1. Si (elemental silicon) in Fd$\bar{3}$m, #227, ordered alloy with carbon at a site fraction x = 1/8 on the silicon sublattice, charge-neutral Si$_7$C cell with P$\bar{4}$3m symmetry: r2SCAN (remark: good to about 1 Å³) volume change per C atom relative to the pure host -22.9 Å^3